ωB97M-V/SMD//B3LYP-D4 gives the second transition state in the aqueous cleavage of the Si-N bond of SiH2(NH2)-NHSiH3 (a cluster model of hydrogen-rich nitride or polysilazane) by acid hydrolysis with H3O⁺ (3 further explicit waters, etchant at 1 mol/L, associative path; at this point: H transfer) a WBI(Si–N_leaving) of 0.76, an IAO charge on the central Si atom of 1.25 e and a q<sub>IAO</sub>(leaving N) of -1.17 e.
PBEsol on r²SCAN geometries predicts that indium replacing aluminum (In<sub>Al</sub>) in scandium trialuminide (space group Pm-3m) (element-rich limits at μ<sub>i</sub> = μ<sub>i</sub>(pure element) or where a vacancy formation energy reaches zero, other compounds neglected) (remark: not checked against measurements) has an E<sub>sol</sub>(In), Al-rich, μ_In = E<sub>bulk</sub>(In) of 0.39 eV and an E<sub>sol</sub>(In), Sc-rich, μ_In = E<sub>bulk</sub>(In) of -0.25 eV.
ωB97M-V//r²SCAN+rVV10 predicts that the reaction H2O(g) → OH* + H* (dissociative adsorption; OH goes to the Si atom and H to the C atom) at an atom of a step's edge and a top atom bonded to it (bare C and bare Si) on otherwise H-covered 4H-SiC(0001) with bilayer steps (2.62 nm² cell) (remark: not checked against measurements) has an adsorption energy of the reactant before it reacts (negative values mean binding) of -1.33 eV and an overall reaction energy, from the separated reactants to the product of -4.07 eV.
HSE06 gives near-interfacial V_O in model 2 of an amorphous SiO<sub>2</sub>/InGaZnO<sub>4</sub> bilayer, both layers amorphous (6.6 Å into the amorphous InGaZnO4 from interface 1, total charge +2, reaction: H in the O vacancy + H on a nearby anion → the vacancy + H2) (remark: one path at one site in one model; the end is hardly a minimum; the reactants have a lower arrangement; not checked against measurements) an energy difference between final and initial states, E<sub>f</sub> − E<sub>i</sub> of 1.46 eV.
transition-state theory on optB88-vdW//r²SCAN+rVV10 predicts that trimethoxy(phenyl)silane adsorbed on amorphous Si3N4 with 4.3 NH2 and 4.3 NH per nm² (1.16 nm² cell) (remark: not checked against measurements; one patch of a glass that a learned potential made; the reference surface relaxed to a lower form; the slab has a lower form) has an Arrhenius activation energy of molecular desorption at 250 °C of 1.08 eV, a log10(k<sub>des</sub>/s⁻¹) for molecular desorption at 150 °C of 5.6, a log10(k<sub>des</sub>/s⁻¹) for molecular desorption at 250 °C of 8.1, a log10(k<sub>des</sub>/s⁻¹) for molecular desorption at 350 °C of 9.8 and a log10(k<sub>des</sub>/s⁻¹) for molecular desorption at 450 °C of 10.9.
LAK on r²SCAN geometries gives a Ga atom (bonded to 4 O; 3.66 Å from the defect) at interstitial H (charge -1; as H on metal; nearest metals Zn at 1.6 Å, Ga at 2.2 Å, Ga at 2.4 Å, Ga at 2.9 Å and Ga at 3.0 Å) in amorphous gallium zinc oxide with an atomic Ga:Zn ratio of 1:1 (remark: such values missed their lab check; a learned potential made the glass; usually not the lowest form at this charge) a ⁷¹Ga quadrupolar coupling constant C_Q of -20.5 MHz.
LAK predicts that LaRu<sub>3</sub>B<sub>2</sub> (space group P6/mmm) (DFT-r2SCAN optimised crystal structure) has a Sharvin conductance per unit area through the (0001) plane of 0.758 ×10¹⁵ S/m², a Sharvin conductance per unit area through the (10-10) plane of 0.626 ×10¹⁵ S/m², a Sharvin conductance per unit area through the (11-20) plane of 0.627 ×10¹⁵ S/m² and a Sharvin conductance per unit area through the (10-11) plane of 0.763 ×10¹⁵ S/m².
PBEsol on rescaled r²SCAN geometries gives a free-standing 1.2 nm diameter [100] nanowire of CoSi2 (space group Fm-3m) (48 atoms per repeat, as Co16Si32, 300 K, current along the wire) (remark: not checked against measurements; functionals differ widely on its moments; its moments gain little, and may vanish with more k-points) a Sharvin conductance of 4.18 G₀, a Sharvin conductance per unit area of 0.287 ×10¹⁵ S/m², a (G<sub>bal</sub>/A)/(G<sub>bal</sub>/A)_bulk of 0.356 and a bulk-normalized conductivity (CRTA, same τ as bulk) of 0.118.